{"formula": "baddeleyite-type HfO₂", "case": "S-W pair (S_O–W_Hf), net charge +1, electron spin 1/2, host O site with 4 bonds to Hf averaging 2.20 Å, symmetry close to C1", "xc": "DD-PBE0 on HSE06 geometries", "total net spin on hafnium atoms [electrons]": 0.04, "total net spin on oxygen atoms [electrons]": 0.19, "total net spin on sulfur atoms [electrons]": 0.03, "total net spin on tungsten atoms [electrons]": 0.73}